First-principles data

## 3C-CSi, Ni_Si, 3C polytype, charge 0, spin 1, about Cs symmetry, nucleus: C with 3 Si at 1.86 to 1.89 Å and 1 Ni at 1.95 Å, 1.95 Å from the atom with the most spin
HSE results
principal ¹³C hyperfine value (smallest in size): 10.1 MHz
principal ¹³C hyperfine value (middle in size): 14.9 MHz
principal ¹³C hyperfine value (largest in size): 35.7 MHz
core-polarization part of the isotropic ¹³C hyperfine coupling: -8.10 MHz

## C [Fd-3m], Mg on C's site next to N on C's site, charge 0, spin 1/2, about Cs symmetry, nucleus: C with 4 C at 1.48 to 1.55 Å, 1.48 Å from the atom with the most spin
HSE results
principal ¹³C hyperfine value (smallest in size): -14.9 MHz
principal ¹³C hyperfine value (middle in size): -19.0 MHz
principal ¹³C hyperfine value (largest in size): -20.8 MHz
core-polarization part of the isotropic ¹³C hyperfine coupling: 0.91 MHz